DFT results

When Bi4SeS2 (space group C2/m, No. 12) is calculated with rev-vdW-DF2, the average distance between S and its 3 nearest neighbours is 2.804 angstrom.